First-principles data

r²SCAN predicts that a Zn atom (bonded to 6 O; 2.67 Å from the defect) at an O vacancy holding two H (charge +2; as one H on metal and a hydroxyl; the missing O was bonded to 3 In and 1 Ga; nearest metals Ga at 1.8 Å, In at 2.3 Å, In at 2.5 Å, In at 2.5 Å and Ga at 3.6 Å) in amorphous indium gallium zinc oxide with an atomic ratio of In:Ga:Zn = 2:1:2 (remark: not checked against measurements; a learned potential made the glass; without the cell's charged background, about 0.2 eV higher per unit of positive charge; with the core hole its sign may differ) has an initial-state Zn 1s core-level binding energy shift relative to the Zn average in the defect-free film of -0.31 eV and a change in the atom's initial-state Zn 1s binding energy on introducing the defect of -0.06 eV.
r2SCAN+rVV10//rev-vdW-DF2 predicts that N2H4* dissociation to NH2NH* + H* at the (110) surface of molybdenum (remark: the same calculation in rev-vdW-DF2 missed its lab check) has an energy barrier for the surface reaction from the adsorbed initial state of 0.59 eV and an E_a,app (from the gas-phase reactant) of -1.29 eV.